{"formula": "rhombohedral TmBr3", "sg": "R-3", "observed": "density = 5.03 g/cm³ (trigonal)", "xc": "PBE", "D_calc [g/cc]": 4.22, "energy relative to competing phases [meV/atom]": -385}
{"formula": "Ni2In-type Co2Ge", "observed": "density = 8.91 g/cm³ (hexagonal, theoretical)", "xc": "r2SCAN", "D_calc [g/cc]": 9.16, "energy relative to competing phases [meV/atom]": 138, "E_coh [eV per atom]": 4.38, "density of states at the Fermi level [per eV per atom]": 0.62}
{"formula": "tetragonal Pd2AuZn", "sg": "P4/mmm", "xc": "r2SCAN", "D_calc [g/cc]": 13.10, "energy relative to competing phases [meV/atom]": -30, "E_coh [eV per atom]": 3.68, "density of states at the Fermi level [per eV per atom]": 0.24}
{"formula": "rhombohedral BaMn2(PO4)2", "sg": "R-3", "xc": "r2SCAN+U", "D_calc [g/cc]": 4.41}
{"formula": "TlFeCr2O8", "sg": "C2/m", "xc": "r2SCAN+U", "D_calc [g/cc]": 4.38, "energy relative to competing phases [meV/atom]": -20}
{"formula": "tetragonal Ni4GaAl2Si", "sg": "P4/mmm", "xc": "r2SCAN", "D_calc [g/cc]": 6.95, "energy relative to competing phases [meV/atom]": 49, "E_coh [eV per atom]": 4.69, "density of states at the Fermi level [per eV per atom]": 0.34}
{"formula": "tetragonal KAgHgI4", "sg": "I-4", "xc": "r2SCAN+rVV10", "D_calc [g/cc]": 4.42, "energy relative to competing phases [meV/atom]": 84, "E_coh [eV per atom]": 2.14}
{"formula": "tetragonal ZrSiS", "sg": "P4/nmm", "observed": "density = 4.96 g/cm³ (tetragonal, calculated from X-ray cell)", "xc": "r2SCAN", "D_calc [g/cc]": 4.90, "energy relative to competing phases [meV/atom]": -101, "E_coh [eV per atom]": 5.79, "density of states at the Fermi level [per eV per atom]": 0.12}
{"formula": "tetragonal KN3", "sg": "I4/mcm", "observed": "density = 2.04 g/cm³ (body-centred tetragonal)", "xc": "PBEsol", "D_calc [g/cc]": 2.08}
{"formula": "orthorhombic Na3BO3", "sg": "Cmc21", "xc": "r2SCAN", "D_calc [g/cc]": 2.56, "energy relative to competing phases [meV/atom]": -71, "E_coh [eV per atom]": 4.70}
{"formula": "Nb5Ge3C", "sg": "P63/mcm", "xc": "r2SCAN", "D_calc [g/cc]": 8.37, "energy relative to competing phases [meV/atom]": -10, "E_coh [eV per atom]": 6.32, "density of states at the Fermi level [per eV per atom]": 0.39}
{"formula": "rhombohedral BaZn(CO3)2", "sg": "R-3m", "xc": "r2SCAN", "D_calc [g/cc]": 4.38, "energy relative to competing phases [meV/atom]": 30, "E_coh [eV per atom]": 5.56}
{"formula": "trigonal LuAgTe2", "sg": "P-3m1", "observed": "LuAgTe2 (trigonal, CuScS2 type, P3m1): density = 8.06 g/cm³ (X-ray)", "xc": "r2SCAN+rVV10", "D_calc [g/cc]": 8.14, "energy relative to competing phases [meV/atom]": 9, "E_coh [eV per atom]": 4.18}
{"formula": "tetragonal CuZnPS4", "sg": "I-4", "xc": "r2SCAN", "D_calc [g/cc]": 3.43, "energy relative to competing phases [meV/atom]": -18, "E_coh [eV per atom]": 3.46}
{"formula": "cubic ThOSe", "sg": "P213", "observed": "ThOSe (PbFCl type, P4/nmm): density = 9.61 g/cm³ (directly measured density)", "xc": "PBE", "D_calc [g/cc]": 8.42, "energy relative to competing phases [meV/atom]": 48, "E_coh [eV per atom]": 6.87}
{"formula": "rhombohedral Ca2SbF4", "sg": "R-3m", "xc": "r2SCAN", "D_calc [g/cc]": 3.88, "energy relative to competing phases [meV/atom]": 42, "E_coh [eV per atom]": 5.06}
{"formula": "cubic Ba2MnTeO6", "sg": "Fm-3m", "xc": "r2SCAN+U", "D_calc [g/cc]": 6.59, "energy relative to competing phases [meV/atom]": -52}
{"formula": "tetragonal Cs2Cu2TiS4", "sg": "P42/mcm", "xc": "PBE", "D_calc [g/cc]": 4.14, "E_coh [eV per atom]": 3.97}
{"formula": "Eu2PO3N", "sg": "P-3m1", "xc": "r2SCAN+rVV10", "D_calc [g/cc]": 6.62, "energy relative to competing phases [meV/atom]": 197, "E_coh [eV per atom]": 5.56, "density of states at the Fermi level [per eV per atom]": 0.10}
{"formula": "monoclinic Ba2Cr(BO3)2", "sg": "C2/m", "xc": "r2SCAN", "D_calc [g/cc]": 4.84, "energy relative to competing phases [meV/atom]": 25, "E_coh [eV per atom]": 6.16}
{"formula": "monoclinic GdOI2", "sg": "C2/m", "xc": "r2SCAN+rVV10", "D_calc [g/cc]": 6.24, "energy relative to competing phases [meV/atom]": 45, "E_coh [eV per atom]": 4.71}
{"formula": "H2SiO2", "sg": "P6122", "xc": "r2SCAN", "D_calc [g/cc]": 1.90, "energy relative to competing phases [meV/atom]": 22, "E_coh [eV per atom]": 4.79}
{"formula": "monoclinic TlSnS2", "sg": "C2/m", "xc": "r2SCAN", "D_calc [g/cc]": 6.38, "energy relative to competing phases [meV/atom]": 62, "E_coh [eV per atom]": 3.25, "density of states at the Fermi level [per eV per atom]": 0.44}
{"formula": "cubic Li2CuAs", "sg": "F-43m", "xc": "r2SCAN+rVV10", "D_calc [g/cc]": 4.89, "energy relative to competing phases [meV/atom]": 39, "E_coh [eV per atom]": 3.14}
{"formula": "rhombohedral V2ReRu9", "sg": "R3m", "xc": "r2SCAN", "D_calc [g/cc]": 12.22, "E_coh [eV per atom]": 6.23, "density of states at the Fermi level [per eV per atom]": 0.98}
{"formula": "trigonal TiTa4SiC4", "sg": "P3m1", "case": "no spin", "xc": "PBE", "D_calc [g/cc]": 11.66, "E_coh [eV per atom]": 8.01, "density of states at the Fermi level [per eV per atom]": 0.26}
{"formula": "orthorhombic Cs4Pu3O12", "sg": "Immm", "xc": "r2SCAN", "D_calc [g/cc]": 5.95, "energy relative to competing phases [meV/atom]": 42, "E_coh [eV per atom]": 4.83}
{"formula": "cubic SrGeO3", "observed": "SrGeO3 (triclinic, P-1): density = 4.47 g/cm³ (direct density measurement)", "xc": "r2SCAN", "D_calc [g/cc]": 6.29, "energy relative to competing phases [meV/atom]": 84, "E_coh [eV per atom]": 5.28}
{"formula": "monoclinic Ba2MnIF5", "sg": "P21/m", "xc": "r2SCAN", "D_calc [g/cc]": 5.01, "energy relative to competing phases [meV/atom]": 22, "E_coh [eV per atom]": 4.85}
{"formula": "tetragonal ScNbCo2Sb2", "sg": "P-4m2", "xc": "PBE", "D_calc [g/cc]": 7.63, "E_coh [eV per atom]": 5.04}
{"formula": "fluorite-type CoSi2", "sg": "Fm-3m", "observed": "density = 4.954 g/cm³ (cubic), cohesive energy = 341.1 kcal/mol (latent heat of sublimation)", "xc": "r2SCAN", "D_calc [g/cc]": 5.09, "energy relative to competing phases [meV/atom]": -82, "E_coh [eV per atom]": 5.09, "density of states at the Fermi level [per eV per atom]": 0.32}
{"formula": "orthorhombic HgTa2Se4", "sg": "Imm2", "xc": "r2SCAN+rVV10", "D_calc [g/cc]": 7.76, "energy relative to competing phases [meV/atom]": 66, "E_coh [eV per atom]": 4.77}